We ran rev-vdW-DF2 on the band of the antisymmetric deformation of CH3 bonded to N (mixed with the antisymmetric deformation of CH3 bonded to C; scissor of CH2 bonded to C and N; 4 modes per cell) at the reacting site before the step (O)2Hf(NEtMe)2* + H2O → (O)2Hf(NEtMe)(OH)* + HNEtMe (earlier: Hf(NEtMe)4 binds at O-H and loses NEtMe as HNEtMe, then the grafted group loses NEtMe as HNEtMe to another O-H) on amorphous SiO2 with 4.1 OH per nm² (1.5 nm² cell) (remark: not checked against measurements; one small patch, and a learned potential made the glass) and found that its IR intensity per cell with the field normal to the surface is 6.4 km/mol.